crystal & case & method & remark & result \\
\hline
CrB(010) [Cmcm] deposited on NdScO$_3$(101) [Pnma] & - & r2SCAN+rVV10 & - & shortest distance across 1.90 Å; interface dipole 1.63 eV \\
NiSi$_2$(110) [Fm$\bar{3}$m] on top of CaZrO$_3$(010) [Pnma] & - & r2SCAN+rVV10 with HSE06 band edges & this method failed a lab check: a barrier's change between two metals on one substrate & electron barrier 2.08 eV; hole barrier 3.56 eV \\
Rh(111) [Fm$\bar{3}$m] deposited on PtTe(0001) [R$\bar{3}$m] & - & r2SCAN+rVV10 & - & work of separation 2.17 J/m²; shortest distance across 2.51 Å; contact potential 0.48 eV \\
Al(110)/single-layer GaS contact & - & r2SCAN+rVV10 with HSE06 band edges & this method failed a lab check: a barrier's change between two contacts, against spectra & electron barrier 0.487 eV; hole barrier 2.788 eV \\
RuAl(110)–Ta$_2$C(01$\bar{1}$1) interface & - & r2SCAN+rVV10 & this method failed its lab check & work of separation 4.37 J/m²; work of adhesion (at most twice the metal's surface energy) 4.37 J/m²; contact angle 52 degrees \\
Te_Si at the NiSi(001)/Si(001) interface & 1.12×10¹⁴ atoms/cm² & r²SCAN & a nearly equal site gives another shift; an idealized interface; this method failed its lab check & shift of the electron barrier (doped less clean) -0.16 eV \\
NiAl(110) on Si-ended RuSi(111) (caesium chloride structure) & - & r2SCAN+rVV10 & - & work of separation 2.78 J/m²; work of adhesion (at most twice the metal's surface energy) 2.78 J/m²; contact angle 67 degrees; spacing 1.70 Å \\
GaSb$_{0.125}$As$_{0.875}$/AlSb$_{0.0625}$As$_{0.9375}$ heterojunction, pseudomorphic on InP(001) & - & HSE06 + spin-orbit coupling & - & electron barrier from the first layer into the second 0.403 eV; hole barrier from the first layer into the second 0.587 eV; calculated first layer's gap 0.569 eV; calculated second layer's gap 1.559 eV \\